Simulation summary

Calculations on the vanadium tungsten oxide VWO4 (space group Cmmm, orthorhombic) (double counting: following, bands: r2scan, kelvin: 600, wavelength: 633) with r2SCAN+DMFT at 600 K with no U on the anions, paramagnetic, from the conductivity under 0.5 eV (remark: as a metal, which may be false) yield a ħω_p (DMFT, σ(ω) integrated from 0 to 0.5 eV) of 0.84 eV.